Simulation summary

According to r2SCAN meta-GGA, an O atom (bonded to 1 In, 1 Ga and 2 Zn; 3.32 Å from the defect) at an O vacancy (charge 0; the missing O was bonded to 3 In and 1 Ga; nearest metals Ga at 1.4 Å, In at 1.9 Å, In at 2.2 Å, In at 2.6 Å and Ga at 3.4 Å) in amorphous InGaZnO$_4$ (a-InGaZnO$_4$) (remark: not checked against measurements; a learned potential made the glass; with the core hole its sign may differ) has an initial-state O 1s core-level shift (CLS) from the mean O binding energy in the defect-free film of 0.17 eV and an initial-state chemical shift of the O 1s XPS binding energy from the same atom's defect-free value of 0.14 eV.
At the PBEsol ΔSCF on r²SCAN+rVV10 geometries level, a surface Al atom (bonded to 5 O, and to O of the adsorbate; 2.0 Å below the adsorbate-free surface's top heavy atom) beside intact adsorbed butanal on a-Al$_2$O$_3$ (7.2 OH/nm²) (at a coverage of 0.90/nm²) (remark: one small patch, and a learned potential made the glass; the surface is metastable, as it has a lower form; its calibration, in a metal, may not carry over) shows an Al 2p3/2 core ionization energy (relative to the vacuum level of the surface with no adsorbate, calibrated using one experimental peak) of 79.54 eV.
According to HSE06-D3(BJ)//r²SCAN+rVV10, bis(ethylcyclopentadienyl)ruthenium adsorbed on a full inhibitor layer of HCOOH (bound by HCOOH + OH* → CHO2* + H2O; 4.1 per nm²) on a-SiO$_2$ (4.1 OH/nm²) (in-plane cell area 1.45 nm²) (remark: not checked against measurements; one patch of a glass that a learned potential made; the slab has a lower form) has a molecular adsorption energy (negative if bound) of -0.89 eV.
According to LDA on r²SCAN+rVV10 geometries, an isolated slab with 8 metal-atom layers built from bulk P21/c ZrO$_2$ in the (110) orientation (after adsorption of 3 H$_2$O per 39 Å² on each of the two surfaces) (remark: not checked against measurements; sensitive to the arrangement of H) has an abs(E$_{vac}$(top face) − E$_{vac}$(bottom face)) of 0.01 eV.
According to r²SCAN-D4//ωB97X-D3(BJ), the gas-phase dissociative electron attachment e⁻ + SnMe(NH2)3 → SnMe(NH2)2 + NH2⁻ (remark: not checked against measurements) has a thermochemical onset at 0 K of 2.33 eV.
According to transition-state theory on r²SCAN+rVV10, the reaction O-H* + HfCp(OMe)3 → O-Hf(C5H5)(OMe)2* + MeOH (HfCp(OMe)3 = (cyclopentadienyl)trimethoxohafnium) on a-Ta$_2$O$_5$ (4.7 OH/nm²) (surface cell area 1.27 nm², p = 10 Pa) (remark: this method missed its lab check on sticking probabilities; includes a rearrangement of the surface; one patch of a glass that a learned potential made; the slab has a lower form; with estimated vibrations) has a log10 of the net rate per site in s⁻¹ at 150 °C, ignoring competing reactions of 4.1, a log10 of the net rate per site in s⁻¹ at 250 °C, ignoring competing reactions of 4.1, a log10 of the net rate per site in s⁻¹ at 350 °C, ignoring competing reactions of 4.1 and a log10 of the net rate per site in s⁻¹ at 450 °C, ignoring competing reactions of 4.0.
According to ωB97X-D3(BJ), the entrance-channel complex of the gas-phase SnCl$_2$ + Zn(C$_2$H$_5$)$_2$ → Sn(C$_2$H$_5$)Cl + Zn(C$_2$H$_5$)Cl exchange reaction (S = 0) has a Zn–Cl separation for the bond created by the reaction of 2.92 Å and a MBO of the Zn–Cl bond that forms in the reaction of 0.11.
At the r2SCAN meta-GGA level, the H$_{\mathrm{C}}$ defect in carbon (C) [Fd$\bar{3}$m, cubic] (remark: the spin is unsure) shows a μ_H in the PAW sphere at defect charge state q = -2 of 0.00 μ_B.